Computed values

r2SCAN predicts that the (110) facet of sodium dimolybdate [C2/m, #12] has a surface energy of 0.3 J/m2.